Computed values

orthorhombic CuS (Cmcm)
functional: r²SCAN
Re(ε) at 633 nm: 4.6
ε_2 at 633 nm: 1.5

Y2IrPt3Si4 (P-4m2)
functional: r²SCAN
Re(ε) at 633 nm: 1.3
ε_2 at 633 nm: 15

EuAgSb (P63/mmc)
functional: r²SCAN+rVV10
Re(ε) at 633 nm: 21
ε_2 at 633 nm: 11

NbPt2Cu (I4/mmm)
functional: r²SCAN
Re(ε) at 633 nm: 15
ε_2 at 633 nm: 20

SrRh2Zn2B (P4/mmm)
functional: r²SCAN
Re(ε) at 633 nm: -1.3
ε_2 at 633 nm: 14

Pd3Cu3Zn2 (Pmmm)
functional: r²SCAN
Re(ε) at 633 nm: -8.7
ε_2 at 633 nm: 17

Y8As3Se5 (R-3m)
functional: r²SCAN
Re(ε) at 633 nm: 0.30
ε_2 at 633 nm: 1.2

HfPtAl (P-62m)
functional: r²SCAN
Re(ε) at 633 nm: 4.2
ε_2 at 633 nm: 22

Ca3Mg4Pd4 (Immm)
functional: r²SCAN
Re(ε) at 633 nm: -12
ε_2 at 633 nm: 10

Ho3Ni6Ga2 (Im-3m)
functional: r²SCAN
Re(ε) at 633 nm: -15
ε_2 at 633 nm: 28

NbNi5Zn2 (I4/mmm)
functional: r²SCAN
Re(ε) at 633 nm: -3.8
ε_2 at 633 nm: 48

C20H20AsF6O4S8 (P-1)
functional: r²SCAN+rVV10
Re(ε) at 633 nm: 3.2
ε_2 at 633 nm: 0.07